Q: What does harmonic transition-state theory on rev-vdW-DF2 give for the elementary step CH3C(O)2CHC(CH)O* + O* → CH3C(O)2CC(CH)O* + OH* on Ru(10-15) (remark: this method missed its lab check on barriers)?
A: The base-10 logarithm of the per-site forward rate constant in s⁻¹ at 200 °C and unit coverages is -4.5, the base-10 logarithm of the per-site forward rate constant in s⁻¹ at 300 °C and unit coverages is -1.4, the base-10 logarithm of the per-site forward rate constant in s⁻¹ at 400 °C and unit coverages is 0.7 and the common logarithm of the rate constant of the back reaction in s⁻¹ per site, at 300 °C and unit coverages is -1.2.

Task: estimate the harmonic transition-state theory on optB88-vdW//rev-vdW-DF2 result for the Br-transfer step from adsorbed SiHBr to the Mo(321) surface, SiHBr* → SiH* + Br* (remark: the same calculation in rev-vdW-DF2 missed its lab check on barriers; no saddle, as the path falls straight to the products).
Answer: 200 °C forward rate constant, log10(k/s⁻¹) 11.4, 300 °C forward rate constant, log10(k/s⁻¹) 11.5, 400 °C forward rate constant, log10(k/s⁻¹) 11.6 and common logarithm of the rate constant of the back reaction in s⁻¹ per site, at 300 °C and unit coverages 0.9